Simulation summary

Formula, Symmetry, Case, Functional, Defect formation energy [eV]
Al2Ga6Se5S3, "P3m1, trigonal", "neutral H interstitial (H(i)), 48-atom supercell, referenced to the pure elements", rVV10, 1.45
InGa2Al4N7, R3m, "neutral N vacancy (site 4 of 7), 42-atom cell, from the pure elements", r²SCAN+D3(BJ)-ATM, 5.09